yttrium scandium indium nitride (Y3Sc2In2N7) [I4/mmm] | HSE12s | electron effective mass m* 0.29 m_e